EAM (force field) run on TiFeCo2 (Fm-3m) finished: bulk elastic modulus = 170 GPa
PBE run on GeMg4Si (P4/mmm) finished: bulk elastic modulus = 52 GPa
PBE run on Al3As3InSb (R3m) finished: bulk elastic modulus = 57 GPa
PBE+D3(BJ) run on Cl4N4SnTiZr2 (Fmm2) finished: bulk elastic modulus = 40 GPa
PET-OMAD-S+D3(BJ) (machine-learned potential) run on TiSiC2 (P3m1) finished: bulk elastic modulus = 189 GPa
Stillinger-Weber (force field) run on Cd4HgSSe5Zn (P1) finished: bulk elastic modulus = 57 GPa
PBE run on Mg2N6Si3Zn (P31m) finished: bulk elastic modulus = 153 GPa
Stillinger-Weber (force field) run on Cd4SSe3 (P-43m) finished: bulk elastic modulus = 55 GPa
r2SCAN run on Al6As4PSb (Cm) finished: bulk elastic modulus = 74 GPa
MACE-MPA-0 (machine-learned potential) run on Sc2GeSiO7 (Cm) finished: bulk elastic modulus = 148 GPa
MACE-MPA-0 (machine-learned potential) run on Ge2N4Sn (Cc) finished: bulk elastic modulus = 160 GPa
SevenNet-l3i5 (machine-learned potential) run on Co2CuNi2Pd3 (Pmm2) finished: bulk elastic modulus = 171 GPa